crystal  case  functional  remark  non-dissociative adsorption energy (negative if bound) [eV]
a-SiO$_{2}$ (4.1 OH/nm²)  MoO2Cl2 adsorbed on a full inhibitor layer of (dimethylamino)dimethyl(octyl)silane (bound by SiMe2(nOct)(NMe2) + H* → SiC10H23* + C2H7N; 2.8 per nm²), less one molecule per cell,, 1.45 nm² cell  ωB97M-V//r²SCAN+rVV10  not checked against measurements; one patch of a glass that a learned potential made; the reference layer relaxed to a lower form; the slab has a lower form  -0.68
amorphous HfO2 with 6.7 OH per nm²  HfCl4 adsorbed on a full inhibitor layer of 1,2-ethanedithiol (bound by ethanedithiol + OH* → C2H5S2* + H2O; 3.3 per nm²), less one molecule per cell,, 1.19 nm² cell  HSE06-D3(BJ)//r²SCAN+rVV10  not checked against measurements; one patch of a glass that a learned potential made  -1.54
clean copper (111) surface  dicarbonyl(cyclopentadienyl)(ethyl)ruthenium adsorbed on a full inhibitor layer of aniline (bound by aniline → C6H6N* + ½ H2; 5.4 per nm²), less one molecule per cell,, 1.48 nm² cell  r²SCAN+rVV10  not checked against measurements  -0.57
NH-terminated TiN(111) (a full NH monolayer on the sites of the next N layer)  tricarbonyl(trimethylenemethane)ruthenium adsorbed, 0.93 nm² cell  optB88-vdW//r²SCAN+rVV10  not checked against measurements  -0.58